Within r2SCAN+U, MgSnVF6 (P-31c) is found to have a d ln M/d ln V of 0.01 and a hydrostatic bulk modulus of 70.7 GPa.